DFT results

Calculations on chromium diboride in R-3m (-2.4% (10-10) biaxial strain) with r2SCAN yield a calculated band gap of 0.00 eV. Experimentally, unstrained CrB2 (P6/mmm) has a band gap of 0 eV (a metal, no gap). With HSE06+D3, we obtain for CCuNO in P2₁/m (-1.5% (001) biaxial strain) a calculated band gap of 4.39 eV. Calculations on Al₅IrNi₃Ru in P4mm (+3% (001) biaxial strain) with r2SCAN yield a calculated band gap of 0.00 eV. With HSE12s, we obtain for B₄Nb₃ in Immm (+1% (100) biaxial strain) a calculated band gap of 0.00 eV. Measurements on unstrained B4Nb3 (Immm) find a band gap of 0 eV (metallic, no gap).